First-principles data

Task: estimate the r²SCAN with HSE06 band edges result for selenium-site nitrogen in CuGa2AsSe2 (space group I-4m2, tetragonal).
Answer: trap level E_t − E_v (0/−1) 0.05 eV and trap depth E_c − E_t (0/−1) 0.83 eV

Task: estimate the r²SCAN with HSE06 band edges result for Zr on Tb's site in TbSF (space group P4/nmm) (remark: further charges may be stable; 4f levels left out).
Answer: trap level E_t − E_v (+1/0) 2.07 eV and trap depth E_c − E_t (+1/0) 0.10 eV

Task: estimate the hybrid DFT (HSE06) result for copper on the germanium site in orthorhombic Cu2CdGeS4 (remark: further charges may be stable).
Answer: trap level E_t − E_v (−1/−2) 0.99 eV and trap depth E_c − E_t (−1/−2) 0.68 eV

Task: estimate the hybrid DFT (HSE06) result for gallium on the silver site in orthorhombic AgGaS2 (remark: further charges may be stable).
Answer: trap level E_t − E_v (+2/0) 1.50 eV and trap depth E_c − E_t (+2/0) 0.89 eV

Task: estimate the DFT (r2SCAN) result for oxygen-site carbon paired with a fluorine interstitial defect in monoclinic ZrO2 (remark: C_O–F_i(+3) can rearrange into a lower defect; C_O–F_i(+2) can rearrange into a lower defect; C_O–F_i can rearrange into a lower defect).
Answer: trap level E_t − E_v (+3/+2) 2.18 eV

Q: What does hybrid DFT (HSE06) give for oxygen-site carbon in La4SiO8 (space group Pnma, orthorhombic) (on the 4c site with fractional coordinates (0.34, 0.25, 0.76)) (remark: further charges may be stable)?
A: The trap level E_t − E_v (−1/−2) is 3.55 eV and the trap depth E_c − E_t (−1/−2) is 2.15 eV.

Task: estimate the r²SCAN+rVV10 with HSE06 band edges result for strontium-site lanthanum in Sr2TbAlSe5 (space group Cmc2_1, orthorhombic) (4a position with (x, y, z) = (0, 0.12, 0)) (remark: further charges may be stable; 4f levels left out).
Answer: trap level E_t − E_v (+1/0) 2.42 eV and trap depth E_c − E_t (+1/0) 0.04 eV

Q: What does hybrid DFT (HSE06) give for zinc-site aluminum in spinel ZnGa2O4?
A: The trap level E_t − E_v (+1/0) is 4.37 eV and the trap depth E_c − E_t (+1/0) is 0.03 eV.